Within GGA-PBE, a nanosheet of Mo2SSe3 is found to have an effective mass of electrons of 0.60 m_0.
InGa2Al2As5 (No. 44) was studied in GGA-PBE, where its effective mass of electrons equals 0.04 m_0.
Within r²SCAN, lithium hydroxide (No. 129) (+1% biaxial strain in the (001) plane) is found to have an effective mass of electrons of 0.66 m_0.
Within DFT-LDA, Sn3SiC4 (No. 215) (+0.8% biaxial strain in the (001) plane) is found to have an effective mass of electrons of 0.46 m_0.
Measurements on unstrained SiC (alpha, wurtzite, P63mc) find an electron mass of 0.6 m_e (300 K). Within GFN1-xTB (tight binding), 24R-silicon carbide (No. 160) (-1.5% biaxial strain in the (0001) plane) is found to have an effective mass of electrons of 0.58 m_0.
Zr2SSe3 (No. 5) (on the lattice of Sn2SSe3) was studied in GGA-PBE, where its effective mass of electrons equals 1.10 m_0.
Mg3CdS4 (No. 215) (-4.5% biaxial strain in the (111) plane, other dimensions held) was studied in GLLB-SC, where its effective mass of electrons equals 0.29 m_0.
Al5C3N (No. 194) (+1% uniaxial strain along [0001]) was studied in MS2, where its effective mass of electrons equals 0.35 m_0.
B2NP (No. 25) (at 1 GPa) was studied in PBE+D3(BJ) (remark: doubtful: the k-points may have missed a band edge, or a crossing of bands), where its effective mass of electrons equals 0.56 m_0.
Within GGA-PBE, perovskite yttrium chromite (-2% biaxial strain in the (100) plane) (remark: not the ground state; doubtful) is found to have an effective mass of electrons of 2.53 m_0.
Within GGA-PBEsol, a sheet of Sb2O2ClBr (+4.8% uniaxial strain in its plane, at right angles to a shortest lattice vector) is found to have an effective mass of electrons of 0.28 m_0.
Within DFT-LDA, AlInGa2O6 (No. 146) is found to have an effective mass of electrons of 0.26 m_0.
PbZnSe2 (P3m1) (at 2 GPa) was studied in GGA-PBE, where its effective mass of electrons equals 0.35 m_0.
Within GGA-PBE, Rb2ScAgCl6 (No. 123) (+1% uniaxial strain along [110]) (remark: doubtful) is found to have an effective mass of electrons of 3.37 m_0.
Within GGA-PBE, SnSiO4 (No. 20) is found to have an effective mass of electrons of 0.57 m_0.
Within r²SCAN, rutile hafnium oxide is found to have an effective mass of electrons of 0.76 m_0.
Within GFN1-xTB (tight binding), ZrTi3O8 (No. 21) (+2% uniaxial strain along [001], other dimensions held) (remark: doubtful) is found to have an effective mass of electrons of 1.33 m_0.
Zn10SSe8Te (No. 8) was studied in GGA-PBEsol, where its effective mass of electrons equals 0.10 m_0.
Within GGA-PBEsol, YInGa2N4 (No. 10) (remark: doubtful: the gap is so narrow that the bands may be inverted) is found to have an effective mass of electrons of 0.27 m_0.
Within GGA-PBEsol, cubic calcium hafnate (at 6 GPa) is found to have an effective mass of electrons of 0.48 m_0.
Within r²SCAN, TiGeSiO6 (No. 3) (-3% uniaxial strain along [010], other dimensions held) (remark: doubtful) is found to have an effective mass of electrons of 3.50 m_0.
Within GGA-PBE, TiSO5 (No. 62) (+4.5% shear strain between [100] and [001]) (remark: doubtful) is found to have an effective mass of electrons of 1.14 m_0.
BaSi6N8 (No. 44) (+1% biaxial strain in the (100) plane) was studied in GLLB-SC, where its effective mass of electrons equals 1.09 m_0.
CdHg2Zn2S5 (No. 44) (+0.75% biaxial strain in the (010) plane) was studied in PBE+D3(BJ), where its effective mass of electrons equals 0.08 m_0.
Within PBEsol+D3, Pb2HgI6 (No. 156) is found to have an effective mass of electrons of 0.54 m_0.
Within GGA-PBE, HfTi3O8 (No. 21) (+2.4% uniaxial strain along [010]) is found to have an effective mass of electrons of 0.70 m_0.
Within DFT-LDA, strontium lanthanum gallate (No. 107) (+2% uniaxial strain along [110], other dimensions held) is found to have an effective mass of electrons of 0.68 m_0.
Within rVV10, CdSnO2 (No. 129) (at 2 GPa) is found to have an effective mass of electrons of 0.61 m_0.
Within GGA-PBEsol, Rb4ZrSe4 (No. 215) (+1% biaxial strain in the (110) plane) is found to have an effective mass of electrons of 0.44 m_0.
K5NaSe3 (No. 189) (on the lattice of Rb5NaSe3) was studied in GGA-PBE, where its effective mass of electrons equals 0.27 m_0.
Sc2In2AlN5 (No. 160) (+0.8% biaxial strain in the (0001) plane) was studied in GGA-PBEsol, where its effective mass of electrons equals 0.40 m_0.
TiSiO4 (F-43m) (on the lattice of GeSiO4) was studied in GGA-PBEsol, where its effective mass of electrons equals 2.95 m_0.